First-principles data

compound, symmetry, case, method, remark, result
an O vacancy with added 2 H near the interface of monoclinic HfO2(001) on amorphous SiO2, -, 2.0 Å into the amorphous SiO2 from interface 1, r2SCAN, one site in one model; not checked against measurements, binding energy (positive if bound) relative to 2 separate atoms of interstitial H 3.2 Å into the amorphous SiO2 (Fermi level at mid-gap of monoclinic HfO2) -1.00 eV
otherwise hydrogen-terminated Si(110) surface, -, "band of the rock of SiH3 bonded to Si (2 modes per cell) at the reacting site after the step Si2H6(g) → Si2H5* + H* (at two bonded surface atoms (bare Si and bare Ge)), 1.3 nm² surface cell", r²SCAN+rVV10, the product may have lower forms, harmonic wavenumber (intensity-weighted mean) 510 cm-1; harmonic wavenumber with D in place of H 385 cm-1
hexagonal GaN, -, "Mg_{Ga}-Mn_{Ga}, charge -1, Cs symmetry, local vibrational mode: the 2nd highest of 4, in a phonon gap", PBEsol at r²SCAN's lattice, "its lab check passed, but had no case like this", harmonic wavenumber 359 cm-1
α-Al2O3, "R-3c, rhombohedral", "Cl_{O}-Zn_{Al}, lowest formation energy configuration for each q", HSE06, the supercell may bias an open shell's anisotropy; not checked against measurements, transition level above the valence band top at a hydrostatic volume change of -1.5% (+1/0) 0.759 eV; transition level above the valence band top at a hydrostatic volume change of +1.5% (+1/0) 0.828 eV; transition level above the valence band top at -2% biaxial strain in the (001) plane (+1/0) 0.677 eV; transition level above the valence band top at +2% biaxial strain in the (001) plane (+1/0) 0.706 eV; transition level above the valence band top at -1% strain under uniaxial stress along [100] in the most favourable orientation (+1/0) 0.764 eV; transition level above the valence band top at +1% strain under uniaxial stress along [100] in the most favourable orientation (+1/0) 0.776 eV